| Formula | Space group | Case | Theory | Remark | Result |
|---|---|---|---|---|---|
| alpha-aluminum(III) oxide | R-3c | v_{Al}-mediated Y_{Al} diffusion, path: the lowest for long-range travel, charge -3 | r2SCAN | a rival form or path lies close; not checked against measurements | migration volume (positive if pressure raises the barrier) 5.3 Å³; slope of the migration barrier with tensile biaxial strain in the (001) plane -81 meV/%; slope of the migration barrier with tensile strain under uniaxial stress along [100] (minimum over orientations) -273 meV/%; slope of the migration barrier with tensile strain under uniaxial stress along [100] (maximum over orientations) 117 meV/% |
| elemental silicon (Si) | - | He hopping between interstitial positions, path: the lowest for long-range travel, charge 0 | PBEsol | the same calculation in r2SCAN missed its lab check | migration volume (positive if pressure raises the barrier) 1.9 Å³; slope of the migration barrier with tensile biaxial strain in the (001) plane -13 meV/%; slope of the migration barrier with tensile strain under uniaxial stress along [110] (minimum over orientations) -27 meV/%; slope of the migration barrier with tensile strain under uniaxial stress along [110] (maximum over orientations) 15 meV/% |
| ordered Hf0.5Zr0.5O2 | Pc | Ge hopping between interstitial positions, an ordered alloy, path: the lowest for long-range travel along one line, charge 0 | PBEsol | a rival form or path lies close; not checked against measurements | migration volume (positive if pressure raises the barrier) 2.6 Å³; slope of the migration barrier with tensile biaxial strain in the (001) plane -14 meV/%; slope of the migration barrier with tensile strain under uniaxial stress along [100] 78 meV/% |
| beta-carborundum | - | v_{C}-mediated N_{C} diffusion, path: the lowest for long-range travel, charge +1 | r2SCAN | a rival form or path lies close; not checked against measurements | migration volume (positive if pressure raises the barrier) 1.6 Å³; slope of the migration barrier with tensile biaxial strain in the (001) plane (minimum over orientations) -218 meV/%; slope of the migration barrier with tensile biaxial strain in the (001) plane (maximum over orientations) 317 meV/%; slope of the migration barrier with tensile strain under uniaxial stress along [110] (minimum over orientations) -160 meV/%; slope of the migration barrier with tensile strain under uniaxial stress along [110] (maximum over orientations) 182 meV/% |
| monoclinic HfO2 | P21/c | C migration by the interstitial mechanism, path: the lowest for long-range travel within one plane, charge -2 | HSE06 | a rival form or path lies close; not checked against measurements | migration volume (positive if pressure raises the barrier) -0.1 Å³; slope of the migration barrier with tensile biaxial strain in the (001) plane 131 meV/%; slope of the migration barrier with tensile strain under uniaxial stress along [100] 57 meV/% |
| copper (Cu) | - | v_{Cu}-mediated In_{Cu} diffusion, path: the lowest for long-range travel | RPBE | the same calculation in PBEsol missed its lab check | migration volume (positive if pressure raises the barrier) 2.1 Å³; slope of the migration barrier with tensile biaxial strain in the (111) plane (minimum over orientations) -26 meV/%; slope of the migration barrier with tensile biaxial strain in the (111) plane (maximum over orientations) -15 meV/%; slope of the migration barrier with tensile strain under uniaxial stress along [100] (minimum over orientations) -56 meV/%; slope of the migration barrier with tensile strain under uniaxial stress along [100] (maximum over orientations) 31 meV/% |